We ran GGA-PBEsol on an ultrathin sheet of ZrSeTe (-1% uniaxial strain in its plane, at right angles to a shortest lattice vector) and found that its mean distance to the nearest neighbour is 2.730 Å, its height between the outermost atoms is 3.402 Å, its shortest distance from Te to its first shell of neighbours is 2.892 Å, its longest distance from Te to its first shell of neighbours is 2.899 Å and its transverse strain in the plane is 0.137 %. When GaAlN2 (P3m1) is calculated with r²SCAN, the hole mass (harmonic mean over directions) is 0.721 m_e. We ran optB86b-vdW on Zn3GeSSe2Te (Pm) and found that its volume is 24 Å³/atom. When CsLiCoF4 (P21/c) is calculated with PBE+U, the net magnetic moment is 0.4 μB/atom. We ran PET-MAD-S 1.6 (machine-learned potential) on SnSi5Ge6 (P3m1) (remark: without LO-TO splitting) and found that its highest zone-center phonon frequency is 407 cm-1. We ran MACE-MPA-0 (machine-learned potential) on rutile VO2 (+1.2% biaxial strain in the (001) plane) and found that its energy relative to the unstrained cell is 2.235 meV/atom and its mean in-plane stress, positive in tension is 2.466 GPa. We ran MACE-MPA-0 (machine-learned potential) on LiHTa2O6 (R3) (at 20 GPa) and found that its volume is 9 Å³/atom. We ran GGA-PBE on a sheet of Hf2TiS6 (-0.75% biaxial strain in its plane) and found that its energy relative to the unstrained cell is 1.289 meV/atom and its mean in-plane stress, positive in tension is -0.774 N/m. When TiRuIrAl (P4mm) (-1% uniaxial strain along [110]) is calculated with HSE, the computed band gap is 0.0 eV. When Na2LiAlH6 (Fm-3m) (+1% uniaxial strain along [110]) is calculated with GGA-PBE, the mean electron effective mass is 0.54 m_e. When Li3Ag (Fm-3m) is calculated with PET-MAD-S 1.6 (machine-learned potential), the shear modulus (Hill average) is 8.54 GPa, the Young's modulus (Hill average) is 23.04 GPa, the elastic constant C11 is 27.91 GPa, the elastic constant C12 is 24.33 GPa, the elastic constant C44 is 20.66 GPa and the Poisson's ratio (Hill average) is 0.350. We ran PET-OMat-S (machine-learned potential) on Ta4NbHfC4 (C2/m) and found that its bulk modulus is 238 GPa. We ran GGA-PBE on CaPbHf2O6 (P4/mmm) and found that its computed smallest direct gap is 3.119 eV. When MgS (rock salt, Fm-3m) at ambient pressure is measured, the static permittivity is 11. We ran GGA-PBEsol on MgS (P63mc) (at 3 GPa) and found that its static dielectric constant is 6. We ran GGA-PBEsol on TiO2 (P6222) (+3% shear strain between [1-100] and [11-20]) and found that its mean distance to the nearest neighbour is 1.807 Å, its shortest distance from O to its first shell of neighbours is 1.805 Å and its longest distance from O to its first shell of neighbours is 1.812 Å. We ran PBE0@PBE on Ba4Zr3SnO12 (P4/mmm) (-1% biaxial strain in the (001) plane) and found that its computed band gap is 5.3 eV.